Crystal  Space group  Case  Functional  Surface energy [J/m2]
hexagonal Al1 In1 O3(10-11) surface  P63/mmc, hexagonal  top layer half a plane of In, then 2 O  DFT (r2SCAN)  1.54
orthorhombic ordered GeSe0.5S0.5(010) surface  Pmc21, orthorhombic  top layer Ge, then S  r2SCAN+rVV10  0.33
C6H8Cl2O4Pb2  P21/c  (010) surface, ending in Cl over Pb  r2SCAN+rVV10  0.28
orthorhombic Sr1 Zn5(101) surface  Pnma, orthorhombic  top layer Sr, then Zn  DFT (r2SCAN)  0.88